| Formula | System | Theory | Remark | Result |
|---|---|---|---|---|
| an O vacancy in amorphous In-Ga-Zn oxide (In:Ga:Zn = 1:3:6) | 154-atom sample no. 6 | r2SCAN + transition-state theory | a learned potential made the glass; not checked against measurements; corrected for the glass's own relaxation | E_a(D) of the defect (q = +2, 100–400 °C) 1.38 eV; log10 of the Arrhenius prefactor of the diffusivity in cm²/s for charge +2 between 100 and 400 °C -3.0 |
| interstitial H in amorphous In-Zn oxide (In:Zn = 1:5) | mean over samples | HSE06 + transition-state theory with r2SCAN prefactors | a learned potential made the glass; the activation energy is too high, to judge by measurements | E_a(D) of the defect (q = +1, 100–400 °C) 1.13 eV |
| interstitial H in amorphous In-Ga-Zn oxide (In:Ga:Zn = 5:1:6) | mean over samples | r2SCAN + transition-state theory | a learned potential made the glass; the activation energy is too high, to judge by measurements | E_a(D) of the defect (q = +1, 100–400 °C) 1.07 eV |
| O vacancy in amorphous In–Ga–Zn–O with a cation ratio In:Ga:Zn of 4:1:1 | S2 (174-atom structural model) | DD-PBE0 + transition-state theory with r2SCAN prefactors | a learned potential made the glass; not checked against measurements; the highest saddle's energy is only estimated; corrected for the glass's own relaxation | E_a(D) of the defect (q = +2, 100–400 °C) 1.49 eV; log10 of the Arrhenius prefactor of the diffusivity in cm²/s for charge +2 between 100 and 400 °C -1.6 |
| H_i in a-In-Zn-O (In:Zn = 5:1) | S5 (174-atom structural model) | HSE06 + transition-state theory with r2SCAN prefactors | a learned potential made the glass; the activation energy is too high, to judge by measurements | E_a(D) of the defect (q = +1, 100–400 °C) 1.35 eV; log10 of the Arrhenius prefactor of the diffusivity in cm²/s for charge +1 between 100 and 400 °C -0.4 |
| V_O in a-In2O3 | S3 (180-atom structural model) | HISS + transition-state theory with r2SCAN prefactors | a learned potential made the glass; not checked against measurements | E_a(D) of the defect (q = +2, 100–400 °C) 1.39 eV; log10 of the Arrhenius prefactor of the diffusivity in cm²/s for charge +2 between 100 and 400 °C -1.2 |
| V_O defect in amorphous In-Ga oxide, In/Ga = 1/5 | S6 (180-atom structural model) | r2SCAN + transition-state theory | a learned potential made the glass; not checked against measurements; corrected for the glass's own relaxation | E_a(D) of the defect (q = +2, 100–400 °C) 1.94 eV; log10 of the Arrhenius prefactor of the diffusivity in cm²/s for charge +2 between 100 and 400 °C -1.0 |
| V_O defect in amorphous Ga-Zn oxide, Ga/Zn = 1/2 | S3 (156-atom structural model) | HISS + transition-state theory with r2SCAN prefactors | a learned potential made the glass; not checked against measurements; corrected for the glass's own relaxation | E_a(D) of the defect (q = +2, 100–400 °C) 1.17 eV; log10 of the Arrhenius prefactor of the diffusivity in cm²/s for charge +2 between 100 and 400 °C -1.8 |
| O vacancy in amorphous In–Ga–Zn–O with a cation ratio In:Ga:Zn of 1:1:4 | S1 (156-atom structural model) | HSE06 (relaxed in HSE06) + transition-state theory with r2SCAN prefactors | a learned potential made the glass; not checked against measurements; the highest saddle's energy is only estimated | E_a(D) of the defect (q = +2, 100–400 °C) 1.67 eV; log10 of the Arrhenius prefactor of the diffusivity in cm²/s for charge +2 between 100 and 400 °C -1.6 |
| O vacancy in amorphous In–Ga–Zn–O with a cation ratio In:Ga:Zn of 1:1:2 | S3 (162-atom structural model) | HSE06 (relaxed in HSE06) + transition-state theory with r2SCAN prefactors | a learned potential made the glass; not checked against measurements | E_a(D) of the defect (q = +2, 100–400 °C) 1.53 eV; log10 of the Arrhenius prefactor of the diffusivity in cm²/s for charge +2 between 100 and 400 °C 0.1 |
| O vacancy in a-InGaZnO4 (quench rate 3 K/ps) | S5 (168-atom structural model) | DD-PBE0 + transition-state theory with r2SCAN prefactors | a learned potential made the glass; not checked against measurements | E_a(D) of the defect (q = +2, 100–400 °C) 1.67 eV; log10 of the Arrhenius prefactor of the diffusivity in cm²/s for charge +2 between 100 and 400 °C -1.0 |
| an O vacancy in amorphous In-Ga-Zn oxide (In:Ga:Zn = 3:2:1) | 174-atom sample no. 2 | r2SCAN + transition-state theory | a learned potential made the glass; not checked against measurements; corrected for the glass's own relaxation | E_a(D) of the defect (q = +2, 100–400 °C) 1.31 eV; log10 of the Arrhenius prefactor of the diffusivity in cm²/s for charge +2 between 100 and 400 °C -1.7 |
| H_i defect in amorphous In-Ga-Zn oxide, cation ratio In:Ga:Zn = 5:1:3 | sample-averaged | HSE06 + transition-state theory with r2SCAN prefactors | a learned potential made the glass; the activation energy is too high, to judge by measurements | E_a(D) of the defect (q = +1, 100–400 °C) 1.39 eV |
| an O vacancy in amorphous Ga-Zn oxide (Ga:Zn = 2:1) | 168-atom sample no. 3 | DD-PBE0 + transition-state theory with r2SCAN prefactors | a learned potential made the glass; not checked against measurements | E_a(D) of the defect (q = +2, 100–400 °C) 1.89 eV; log10 of the Arrhenius prefactor of the diffusivity in cm²/s for charge +2 between 100 and 400 °C -0.3 |
| H_i in a-In-Zn-O (In:Zn = 1:2) | sample-averaged | HISS + transition-state theory with r2SCAN prefactors | a learned potential made the glass; the activation energy is too high, to judge by measurements | E_a(D) of the defect (q = +1, 100–400 °C) 1.33 eV |
| hydrogen interstitial in a-Ga2O3 | S6 (180-atom structural model) | DD-PBE0 + transition-state theory with r2SCAN prefactors | a learned potential made the glass; the activation energy is too high, to judge by measurements | E_a(D) of the defect (q = +1, 100–400 °C) 1.66 eV; log10 of the Arrhenius prefactor of the diffusivity in cm²/s for charge +1 between 100 and 400 °C -1.7 |
| H_i defect in amorphous In-Ga-Zn oxide, cation ratio In:Ga:Zn = 3:1:1 | S1 (168-atom structural model) | DD-PBE0 + transition-state theory with r2SCAN prefactors | a learned potential made the glass; the activation energy is too high, to judge by measurements | E_a(D) of the defect (q = +1, 100–400 °C) 1.24 eV; log10 of the Arrhenius prefactor of the diffusivity in cm²/s for charge +1 between 100 and 400 °C -1.4 |
| interstitial H in amorphous In-Ga-Zn oxide (In:Ga:Zn = 2:2:1) | 168-atom sample no. 3 | HSE06 + transition-state theory with r2SCAN prefactors | a learned potential made the glass; the activation energy is too high, to judge by measurements | E_a(D) of the defect (q = +1, 100–400 °C) 1.22 eV; log10 of the Arrhenius prefactor of the diffusivity in cm²/s for charge +1 between 100 and 400 °C -1.9 |
| O vacancy in amorphous In–Ga–Zn–O with a cation ratio In:Ga:Zn of 4:2:3 | S1 (168-atom structural model) | HSE06 + transition-state theory with r2SCAN prefactors | a learned potential made the glass; not checked against measurements | E_a(D) of the defect (q = +2, 100–400 °C) 1.59 eV; log10 of the Arrhenius prefactor of the diffusivity in cm²/s for charge +2 between 100 and 400 °C 0.0 |
| an O vacancy in amorphous In-Ga-Zn oxide (In:Ga:Zn = 2:1:3) | 162-atom sample no. 3 | r2SCAN + transition-state theory | a learned potential made the glass; not checked against measurements; a lower path may be missing | E_a(D) of the defect (q = +2, 100–400 °C) 1.32 eV; log10 of the Arrhenius prefactor of the diffusivity in cm²/s for charge +2 between 100 and 400 °C -1.0 |
| interstitial H in amorphous In-Zn oxide (In:Zn = 1:1) | 162-atom sample no. 5 | r2SCAN + transition-state theory | a learned potential made the glass; the activation energy is too high, to judge by measurements | E_a(D) of the defect (q = +1, 100–400 °C) 1.30 eV; log10 of the Arrhenius prefactor of the diffusivity in cm²/s for charge +1 between 100 and 400 °C -1.0 |
| H_i defect in amorphous In-Ga-Zn oxide, cation ratio In:Ga:Zn = 10:1:1 | S7 (177-atom structural model) | HISS + transition-state theory with r2SCAN prefactors | a learned potential made the glass; the activation energy is too high, to judge by measurements | E_a(D) of the defect (q = +1, 100–400 °C) 1.51 eV; log10 of the Arrhenius prefactor of the diffusivity in cm²/s for charge +1 between 100 and 400 °C -0.9 |
| H_i defect in amorphous In-Ga-Zn oxide, cation ratio In:Ga:Zn = 1:3:2 | S7 (168-atom structural model) | HISS + transition-state theory with r2SCAN prefactors | a learned potential made the glass; the activation energy is too high, to judge by measurements | E_a(D) of the defect (q = +1, 100–400 °C) 1.08 eV; log10 of the Arrhenius prefactor of the diffusivity in cm²/s for charge +1 between 100 and 400 °C -2.1 |
| interstitial H in amorphous In-Ga-Zn oxide (In:Ga:Zn = 1:4:1) | mean over samples | r2SCAN + transition-state theory | a learned potential made the glass; the activation energy is too high, to judge by measurements | E_a(D) of the defect (q = +1, 100–400 °C) 1.37 eV |